First-principles data

When polar orthorhombic (Pca21) ZrO₂ with Sr on 3.12% of the cation sites and Ta on 6.25% of the cation sites (zero stress, single Zr₂₉Ta₂SrO₆₄ SQS cell, homogeneous polarization switching with polar and spacer layers interchanged) is calculated with r2SCAN+rVV10, the volume per cation site (TS) is 34.20 Å3 and the theoretical band gap E_g (at the transition state) is 4.4 eV. We ran r2SCAN+rVV10 on layered hexagonal AlN alloyed with Ca and Zr (8.33% and 8.33% of the cation sublattice, respectively), flat layers imposed (film constrained in plane to the (0001) net of the wurtzite phase, equibiaxial strain +3%, alloy modeled by one Al₄₀Ca₄Zr₄N₄₈ SQS) and found that its cell volume normalised by the number of cation sites is 20.81 Å3, its c/a axial ratio is 1.334 and its σ_∥ (mean in-plane stress, tensile positive) is -10.2 GPa. When w-Al₀.₆₇Sc₀.₃₃N with 8.33% As on the anion sublattice (zero stress, single Al₃₂Sc₁₆N₄₄As₄ SQS, lowest-energy unconstrained switching path found, 48 f.u. reversed) is calculated with r2SCAN+rVV10, the volume per cation site (TS) is 24.77 Å3, the transition-state c/a ratio is 1.545 and the theoretical band gap E_g (at the transition state) is 1.9 eV. When Hf₀.₅Zr₀.₅O₂ (polar orthorhombic, No. 29) doped with Al on 6.25% of cation sites and F on 3.12% of anion sites (relaxed lattice parameters and positions (zero stress), one Hf₁₅Zr₁₅Al₂O₆₂F₂ SQS, no configurational averaging) is calculated with r2SCAN+rVV10, the cell volume normalised by the number of cation sites is 33.36 Å3 and the avg. polar displacement of anions vs. ideal fluorite lattice sites is 0.253 Å. When h-BN-like bulk AlN (layers kept flat) with 18.8% of the cations replaced by Be and 6.25% of the N atoms removed for charge compensation (relaxed lattice parameters and positions (zero stress), one Al₃₉Be₉N₄₅ SQS, no configurational averaging) is calculated with r2SCAN+rVV10, the cell volume normalised by the number of cation sites is 18.83 Å3 and the c/a axial ratio is 1.248. We ran r2SCAN+rVV10 on Hf₀.₅Zr₀.₅O₂ (polar orthorhombic, No. 29) doped with Ta on 12.5% of cation sites and N on 6.25% of anion sites (zero pressure, single Hf₁₄Zr₁₄Ta₄O₆₀N₄ SQS realization, uniform (no nucleation or domain walls) switching via Pbcm with through-plane O displacement past the cations) and found that its volume per cation site (TS) is 32.66 Å3 and its theoretical band gap E_g (at the transition state) is 3.5 eV. We ran r2SCAN+rVV10 on rock-salt ZnO co-doped with 16.7 at.% Li and 16.7 at.% Y (cation basis) (relaxed lattice parameters and positions (zero stress), one Zn₃₂Li₈Y₈O₄₈ SQS, no configurational averaging) and found that its cell volume normalised by the number of cation sites is 20.64 Å3. When P42/nmc-phase HfO₂ whose cation sites are 12.5% Gd and whose anion sites are 6.25% F (relaxed lattice parameters and positions (zero stress), one Hf₂₈Gd₄O₆₀F₄ SQS, no configurational averaging) is calculated with r2SCAN+rVV10 (remark: the tetragonal cell is distorted, and is tetragonal only on average), the cell volume normalised by the number of cation sites is 34.10 Å3. When polar orthorhombic (Pca21) HfO2 with La on 6.25% of the cation sites and compensating vacancies on 1.56% of the O sites ((001) film at -3% biaxial strain, one quasi-random Hf30La2O63 cell, uniform polarization reversal with oxygen crossing the cation planes, through Pbcm) is calculated with r2SCAN+rVV10, the volume per cation site (TS) is 32.45 Å3 and the theoretical band gap E_g (at the transition state) is 3.8 eV. When wurtzite ZnO with substitutional Na on 8.33% of cations, charge-compensated by O vacancies on 4.17% of the O sublattice (relaxed lattice parameters and positions (zero stress), one Zn₄₄Na₄O₄₆ SQS, no configurational averaging) is calculated with r2SCAN+rVV10, the cell volume normalised by the number of cation sites is 24.05 Å3, the c/a axial ratio is 1.608 and the ⟨u⟩ is 0.3847. We ran r2SCAN+rVV10 on wurtzite-type ZnO containing Hf at 2.08% of cation sites and charge-balancing cation vacancies at 2.08% of cation sites (zero stress, single Zn₄₆HfO₄₈ SQS, lowest-energy unconstrained switching path found, 48 f.u. reversed) and found that its volume per cation site (TS) is 23.93 Å3, its transition-state c/a ratio is 1.590 and its theoretical band gap E_g (at the transition state) is 1.1 eV.